Simulation summary

Ba$_{2}$V$_{3}$(PF$_{6}$)F$_{18}$ (R32, #155) was studied in HSE06, where its calculated least direct gap equals 5.05 eV, its density equals 1.77 g/cm³ and its energy above competing phases equals 14 meV/atom.
InGa$_{3}$Sb$_{4}$ (C2, #5) was studied in r2SCAN+rVV10, where its calculated least direct gap equals 0.37 eV. In experiments on Ga0.75In0.25Sb (alloy, F-43m), the band gap is 0.5 eV (polycrystal, 300 K, electrical and optical).